First-principles data

HSE06 run on MoGa3 [P42/mnm], neutral Ga-on-Mo antisite, 32-atom cell finished: calculated largest eigenvalue gap in the neighborhood of the Fermi level = 0.288 eV, calculated ε(lowest unoccupied) − ε(highest occupied) = 0.000 eV